Computed values

RbPbLaCl6 (P-31c) | r2SCAN+rVV10 shifted to the HSE06 gap | n(0): 1.71 | electronic dielectric constant: 2.93 | refractive index at a wavelength of 589 nm: 1.74 | long-wavelength refractive-index anisotropy: 0.044 | birefringence at 589 nm: 0.048 | Abbe coefficient: 34
Ba2ZnHfS5 (Cmc21) | r2SCAN+rVV10 shifted to the HSE06 gap | n(0): 2.40 | electronic dielectric constant: 5.76 | refractive index at a wavelength of 589 nm: 2.56 | long-wavelength refractive-index anisotropy: 0.133 | birefringence at 589 nm: 0.195 | lowest photon energy with direct absorption coefficient α_dir ≥ 1 μm⁻¹: 2.41 eV
SrAl2SiO6 (C2/c) | r2SCAN shifted to the HSE06 gap | n(0): 1.61 | electronic dielectric constant: 2.60 | refractive index at a wavelength of 589 nm: 1.63 | long-wavelength refractive-index anisotropy: 0.038 | birefringence at 589 nm: 0.039 | Abbe coefficient: 66
CsNdCr2O8 (P2/c) | r2SCAN shifted to the HSE06 gap | n(0): 1.96 | electronic dielectric constant: 3.86 | refractive index at a wavelength of 589 nm: 2.03 | long-wavelength refractive-index anisotropy: 0.124 | birefringence at 589 nm: 0.142 | Abbe coefficient: 20
Ca3Ge2P4 (P21/c) | r2SCAN shifted to the HSE06 gap | n(0): 3.03 | electronic dielectric constant: 9.16 | refractive index at a wavelength of 589 nm: 3.71 | long-wavelength refractive-index anisotropy: 0.135 | birefringence at 589 nm: 0.257 | lowest photon energy with direct absorption coefficient α_dir ≥ 1 μm⁻¹: 2.01 eV
TlTiSbO6 (P312) | r2SCAN shifted to the HSE06 gap | n(0): 2.21 | electronic dielectric constant: 4.90 | refractive index at a wavelength of 589 nm: 2.31 | long-wavelength refractive-index anisotropy: 0.084 | birefringence at 589 nm: 0.081 | Abbe coefficient: 17
Rb2MnSiTe4 (I-42m) | r2SCAN+rVV10 shifted to the HSE06 gap | n(0): 2.43 | electronic dielectric constant: 5.92 | refractive index at a wavelength of 589 nm: 2.68 | long-wavelength refractive-index anisotropy: 0.239 | birefringence at 589 nm: 0.324 | lowest photon energy with direct absorption coefficient α_dir ≥ 1 μm⁻¹: 2.36 eV
Mn2V3O8 (C2/m) | r2SCAN+U shifted to the HSE06 gap | n(0): 2.33 | electronic dielectric constant: 5.45 | refractive index at a wavelength of 589 nm: 2.52 | long-wavelength refractive-index anisotropy: 0.405 | birefringence at 589 nm: 0.567 | lowest photon energy with direct absorption coefficient α_dir ≥ 1 μm⁻¹: 2.35 eV